First-principles data

Formula; Space group; Method; Result
TiFe4Rh; F-43m; r²SCAN; "interband ε2 (3 eV) 17; interband ε2 (5 eV) 7.1"
LaYPd2In4; Amm2; r²SCAN; "interband ε2 (3 eV) 11; interband ε2 (5 eV) 7.8"
CaAgAuZn2; Imm2; r²SCAN; "interband ε2 (3 eV) 3.7; interband ε2 (5 eV) 4.3"
Ni5Pt2GaSi2; P4/mbm; r²SCAN; "interband ε2 (0.5 eV) 44; interband ε2 (0.75 eV) 61; interband ε2 (1 eV) 64; interband ε2 (1.25 eV) 48; interband ε2 (1.5 eV) 34; interband ε2 (2 eV) 22"